Calculated properties

Crystal, Symmetry, Functional, Elastic constant C44 [GPa], Poisson's ratio (Hill average), Longitudinal speed of sound in a polycrystal [km/s], Transverse speed of sound in a polycrystal [km/s], Elastic Debye temperature [K]
In2P4Pb3Zn2, "P-3m1, trigonal", PET-OMat-S (machine-learned potential), 16.30, 0.311, 3.324, 1.739, 201.4